Calculated properties

A sheet of Sr2ZnO2I2 in I4/mmm (2 layers) was studied in LDA, where its VBM depth below vacuum equals 5.5 eV.

Within HSE06+D3(BJ), a sheet of NpO2F2 in R-3m (2 layers) is found to have a VBM depth below vacuum of 9.6 eV.

Neutral antisite Se on the S sublattice (next to 2 Hf and 1 Ti) in a sheet of Hf$_{2}$S$_{4}$Se$_{2}$Ti (27-atom cell) was studied in LDA, where its VBM depth below vacuum equals 5.9 eV.

A (10$\bar{1}$0)-oriented surface of LiRhSe$_{2}$ in P$\bar{3}$m1 (9.8 Å film) was studied in MS2, where its VBM depth below vacuum equals 5.3 eV.